Computed values

* Pt₂RhCu₉ (P4/mmm, no. 123): DFT (LDA) density of states within about 0.4 eV of the Fermi level 0.556 states/eV per atom
* Fe₃GaB (Pm3̄m, no. 221), FM state: PW91 density of states within about 0.4 eV of the Fermi level 0.908 states/eV per atom, spin polarisation near the Fermi level -50.70 %, largest spin moment on one atom 1.514 μB
* Fe₂As (P4/nmm, no. 129): DFT (LDA) density of states within about 0.4 eV of the Fermi level 1.074 states/eV per atom, largest spin moment on one atom 1.694 μB; vs experiment: ordered moment = 1.28 μB (for Fe, 290 K, Fe I site)
* VNbC₂ (P4/mmm, no. 123): DFT-r2SCAN density of states within about 0.4 eV of the Fermi level 0.492 states/eV per atom, energy relative to the R-3m order 33.96 meV/atom
* Ir5Co3Al8 (Amm2), +2% biaxial strain in the (100) plane: DFT-PBE density of states within about 0.4 eV of the Fermi level 0.320 states/eV per atom
* HfZr₂Ta₃N₆ (Pmm2, no. 25), +1% (010) biaxial strain, out-of-plane dimension fixed: DFT-PBE density of states within about 0.4 eV of the Fermi level 0.367 states/eV per atom, energy relative to the unstrained cell 4.783 meV/atom, mean in-plane stress, positive in tension 6.453 GPa
* WTiV2O8 (C2/m), +4.5% uniaxial strain along [100], other dimensions held: DFT-PBE density of states within about 0.4 eV of the Fermi level 0.503 states/eV per atom, spin polarisation near the Fermi level 73.77 %, largest spin moment on one atom 1.544 μB, energy relative to the unstrained cell 17.19 meV/atom, uniaxial stress, positive in tension 11.51 GPa
* pyrite-type PdSe₂: DFT-r2SCAN density of states within about 0.4 eV of the Fermi level 0.540 states/eV per atom, shear modulus (Hill average) 15.32 GPa, Young's modulus (Hill average) 43.54 GPa, elastic constant C11 99.97 GPa, elastic constant C12 87.60 GPa, elastic constant C44 27.66 GPa
* orthorhombic PdSi: AM05 density of states within about 0.4 eV of the Fermi level 0.279 states/eV per atom
* GeBi₂Ga₂Te₇ (P3m1, no. 156): DFT (LDA) (remark: doubtful: the average over energy may be far from the value at the Fermi level itself, and can even change the other way) density of states within about 0.4 eV of the Fermi level 0.356 states/eV per atom
* HfZrV2S8 (P2/m): PBE+D3(BJ) density of states within about 0.4 eV of the Fermi level 0.490 states/eV per atom, spin polarisation near the Fermi level 68.02 %, largest spin moment on one atom 1.048 μB
* E-phase TiNiSi, +2% (001) biaxial strain: DFT-r2SCAN density of states within about 0.4 eV of the Fermi level 0.499 states/eV per atom